Calculations on Al_i in indium gallium zinc oxide (space group R3m) (ordered model, charge +3, no free-carrier scattering, 1e20 defects/cm³) with PBEsol (partly with r2SCAN force constants) + T-matrix and Boltzmann transport (remark: the same calculation in r2SCAN missed its lab check on dopants that give free carriers; the defect's scattering is probably a little low; the real, disordered material conducts heat much less well) yield a mean phonon-defect scattering rate τ⁻¹ at a frequency of 0.5 THz of 0.14 ns⁻¹, a mean phonon-defect scattering rate τ⁻¹ at a frequency of 1 THz of 2.9 ns⁻¹, a mean phonon-defect scattering rate τ⁻¹ at a frequency of 1.5 THz of 75 ns⁻¹, a mean phonon-defect scattering rate τ⁻¹ at a frequency of 2 THz of 120 ns⁻¹, a mean phonon-defect scattering rate τ⁻¹ at a frequency of 3 THz of 130 ns⁻¹ and a mean phonon-defect scattering rate τ⁻¹ at a frequency of 4 THz of 130 ns⁻¹.